tricalcium diphosphide (P3̄m1) | r2SCAN+rVV10 | average Ca Bader charge: 1.41 e | average P Bader charge: -2.11 e
Rb₃SbCl₆ (P2₁/c) | r2SCAN+rVV10 | average Rb Bader charge: 0.87 e | average Sb Bader charge: 1.71 e | average Cl Bader charge: -0.72 e
Tb₃InS₆ (Pnnm) | DFT-r2SCAN | average Tb Bader charge: 1.96 e | average In Bader charge: 1.44 e | average S Bader charge: -1.22 e
SrRh₆Sn₃Si (P6̄m2) | DFT-r2SCAN | average Sr Bader charge: 1.35 e | average Rh Bader charge: -0.56 e | average Sn Bader charge: 0.37 e | average Si Bader charge: 0.92 e
LaY₃Sc₄O₁₂ (Pm) | DFT-r2SCAN | average La Bader charge: 2.11 e | average Y Bader charge: 2.22 e | average Sc Bader charge: 2.07 e | average O Bader charge: -1.42 e
CsAg₂AsO₄ (I4̄2m) | DFT-r2SCAN | average Cs Bader charge: 0.84 e | average Ag Bader charge: 0.65 e | average As Bader charge: 2.75 e | average O Bader charge: -1.23 e
dititanium carbide (Pbcn) | DFT-r2SCAN | average Ti Bader charge: 1.18 e | average C Bader charge: -2.37 e
Y₃Ga₄Si₂ (C2/m) | DFT-r2SCAN | average Y Bader charge: 1.60 e | average Ga Bader charge: -0.72 e | average Si Bader charge: -0.97 e
Cr(Se₂O₅)(HSeO₃) (P2₁/c) | r2SCAN+U | average Cr Bader charge: 1.94 e | average H Bader charge: 0.65 e | average Se Bader charge: 2.12 e | average O Bader charge: -1.12 e
CrNi8Ir2 (C2/m) | DFT-r2SCAN | average Cr Bader charge: 0.87 e | average Ni Bader charge: -0.01 e | average Ir Bader charge: -0.39 e
CaBe2Ge2-type CeIr₂Si₂ | DFT-r2SCAN | average Ce Bader charge: 1.63 e | average Ir Bader charge: -1.78 e | average Si Bader charge: 0.97 e
SrCu₂GeS₄ (I4̄2m) | DFT-r2SCAN | average Sr Bader charge: 1.57 e | average Cu Bader charge: 0.51 e | average Ge Bader charge: 1.41 e | average S Bader charge: -1.00 e
C₁₆H₂₂Cl₂N₂O₆PdS₂ (P1̄) | r2SCAN+rVV10 | average Cl Bader charge: -0.56 e
La2Ni3CuP4 (P-4m2) | DFT-r2SCAN | average La Bader charge: 1.58 e | average Ni Bader charge: -0.04 e | average Cu Bader charge: 0.15 e | average P Bader charge: -0.79 e
Sr₆Bi₃P (P2₁/c) | r2SCAN+rVV10 | average Sr Bader charge: 1.38 e | average Bi Bader charge: -2.06 e | average P Bader charge: -2.14 e
cesium tetrabromopalladate (P4/mmm) | r2SCAN+rVV10 | average Cs Bader charge: 0.84 e | average Pd Bader charge: 0.44 e | average Br Bader charge: -0.53 e
CaCu₂O₃ (Pmmn) | DFT-r2SCAN | average Ca Bader charge: 1.58 e | average Cu Bader charge: 1.06 e | average O Bader charge: -1.23 e
CsAgHfTe₂Se (P2₁/m) | r2SCAN+rVV10 | average Cs Bader charge: 0.78 e | average Ag Bader charge: 0.07 e | average Hf Bader charge: 1.97 e | average Te Bader charge: -0.83 e | average Se Bader charge: -1.16 e
Ca6Ag2Ga (Fmmm) | DFT-r2SCAN | average Ca Bader charge: 1.17 e | average Ag Bader charge: -2.35 e | average Ga Bader charge: -2.31 e
C5H11CoNO7S (P21) | r2SCAN+rVV10 | average N Bader charge: -1.13 e | average H Bader charge: 0.42 e | average Co Bader charge: 1.42 e | average C Bader charge: 0.79 e | average O Bader charge: -1.26 e | average S Bader charge: -0.02 e
NbW₃Te₆Se₂ (Pmm2) | r2SCAN+rVV10 | average Nb Bader charge: 1.30 e | average W Bader charge: 0.82 e | average Te Bader charge: -0.39 e | average Se Bader charge: -0.71 e
CoPtGe (P2₁/m) | DFT-r2SCAN | average Co Bader charge: 0.24 e | average Pt Bader charge: -0.64 e | average Ge Bader charge: 0.40 e
Co₆O₅F₇ (P1) | r2SCAN+U | average Co Bader charge: 1.72 e | average O Bader charge: -1.02 e | average F Bader charge: -0.74 e
YAu2Si (Pnma) | DFT-r2SCAN | average Y Bader charge: 1.81 e | average Au Bader charge: -1.00 e | average Si Bader charge: 0.19 e
Cs₂Se₃ (Cmc2₁) | r2SCAN+rVV10 | average Cs Bader charge: 0.78 e | average Se Bader charge: -0.52 e
brownmillerite-type Ca₂MnGaO₅ (Pnma) | r2SCAN+U | average Ca Bader charge: 1.59 e | average Mn Bader charge: 1.80 e | average Ga Bader charge: 1.87 e | average O Bader charge: -1.37 e
NiCu (R3̄m) | DFT-r2SCAN | average Ni Bader charge: -0.01 e | average Cu Bader charge: 0.01 e
Er₂Te₄SO₁₄ (P1̄) | DFT-r2SCAN | average Er Bader charge: 2.31 e | average Te Bader charge: 2.43 e | average S Bader charge: 4.08 e | average O Bader charge: -1.32 e
LuAc₂SbO₇ (Imma) | DFT-r2SCAN | average Lu Bader charge: 2.23 e | average Ac Bader charge: 2.28 e | average Sb Bader charge: 3.02 e | average O Bader charge: -1.40 e
Co₄Nb₂O₉ (P3̄c1) | r2SCAN+U | average Co Bader charge: 1.43 e | average Nb Bader charge: 2.83 e | average O Bader charge: -1.26 e
Ni₃V₂Se₈ (Pbam) | DFT-r2SCAN | average Ni Bader charge: 0.37 e | average V Bader charge: 1.40 e | average Se Bader charge: -0.49 e
triclinic Chevrel phase EuMo₆S₈ | DFT-r2SCAN | average Eu Bader charge: 1.68 e | average Mo Bader charge: 1.01 e | average S Bader charge: -0.97 e